Calculated properties

gaseous MoF5⁻ (triplet, anion of: molybdenum pentafluoride) was studied in ωB97X-D3(BJ), where its shortest Mo–F bond length (central atom to ligand) equals 1.871 Å, its longest centre–ligand distance r_max(Mo–F) equals 1.979 Å, its smallest angle between two Mo–F bonds at the same Mo atom equals 90 degrees and its largest F–Mo–F bond angle equals 180 degrees.
Within ωB97X-D3(BJ), gaseous MoF5(NHMe) (name: pentafluoro(methylamido)molybdenum) is found to have a shortest Mo–F bond length (central atom to ligand) of 1.833 Å, a longest centre–ligand distance r_max(Mo–F) of 1.848 Å, a distance between the molybdenum and nitrogen atoms of 1.902 Å, a smallest angle between two Mo–F bonds at the same Mo atom of 84 degrees, a largest F–Mo–F bond angle of 166 degrees and a narrowest F–Mo–N angle of 81 degrees.
gaseous MoF4(OH) was studied in PBE0-D3(BJ), where its shortest Mo–F bond distance between the central atom and a ligand equals 1.809 Å, its d_max(Mo-F), center to ligand equals 1.883 Å, its Mo-O bond length (central atom to ligand) equals 1.835 Å, its IAO atomic charge at the Mo center equals 2.08 e and its central-atom Mo charge from Bader charge analysis equals 2.84 e.
Within PBE0-D3(BJ), gaseous MoF5(OEt) is found to have a shortest Mo–F bond distance between the central atom and a ligand of 1.834 Å, a d_max(Mo-F), center to ligand of 1.853 Å, a Mo-O bond length (central atom to ligand) of 1.793 Å, an IAO atomic charge at the Mo center of 2.25 e and a central-atom Mo charge from Bader charge analysis of 3.22 e.
Within ωB97X-D3(BJ), gaseous MoF3⁺ (triplet, cation of: molybdenum trifluoride) is found to have a shortest Mo–F bond length (central atom to ligand) of 1.762 Å, a longest centre–ligand distance r_max(Mo–F) of 1.783 Å, a smallest angle between two Mo–F bonds at the same Mo atom of 106 degrees and a largest F–Mo–F bond angle of 127 degrees.